Calculated properties

amorphous InGaZnO4, O atom (bonded to 1 In, 1 Ga and 2 Zn; 2.97 Å from the defect) at an O vacancy (charge 0; the missing O was bonded to 1 In and 2 Zn; nearest metals Zn at 1.9 Å, In at 1.9 Å, Zn at 2.3 Å, Ga at 2.8 Å and Ga at 3.0 Å)
functional: LAK on r2SCAN geometries
remark: such values missed their lab check; a learned potential made the glass
¹⁷O quadrupolar coupling constant C_Q: -2.73 MHz